Formula & System & Functional & Remark & Result \\
\hline
gas-phase reaction ZnCl(NCO) → ZnCl + NCO & - & a collision-limit estimate on r2SCAN-D4//PBE0-D3(BJ) & not checked against measurements & log₁₀ of the upper-bound high-pressure-limit rate coefficient in s⁻¹ at 200 °C -26.8; log₁₀ of the upper-bound high-pressure-limit rate coefficient in s⁻¹ at 300 °C -19.0; log₁₀ of the upper-bound high-pressure-limit rate coefficient in s⁻¹ at 400 °C -13.6 \\
the aqueous equilibrium [Bi(C3H4N2)(H2O)7]³⁺ ⇌ [Bi(C3H4N2)(OH)(H2O)4]²⁺ + 2 H2O + H⁺ & ligand, in any protonation state: pyrazole & ωB97M-V/C-PCM//B3LYP-D4 with no outer waters and a literature proton hydration energy & the same calculation in ωB97M-V/SMD missed its lab check & acid dissociation constant (pKa) at 25 °C -7.7 \\